Simulation summary

2H-molybdenum disulfide (P63/mmc, #194), interstitial Mo (Mo_i) by HSE06 => (3+/2+) triple donor level above the valence band 0.22 eV, (3+/2+) triple donor level below the conduction band 1.24 eV, (2+/+) double donor level above the valence band 0.82 eV, (2+/+) double donor level below the conduction band 0.63 eV
MgZrN2 (I41/amd, #141), Mg-on-Zr antisite defect (Mg_Zr) by HSE06 (remark: further charges may be stable) => (0/-) acceptor level above the valence band 0.00 eV, (0/-) acceptor level below the conduction band 1.60 eV, (-/2-) double acceptor level above the valence band 0.01 eV, (-/2-) double acceptor level below the conduction band 1.58 eV
Hg2Ge2AsP3 (C2, #5), vanadium incorporated on the Ge sublattice by r²SCAN with HSE06 band edges => (0/-) acceptor level above the valence band 0.46 eV, (0/-) acceptor level below the conduction band 0.03 eV
geikielite (MgTiO3) (R-3), interstitial O by HSE06 => (0/2-) transition level above the valence band 3.58 eV, (0/2-) transition level below the conduction band 1.73 eV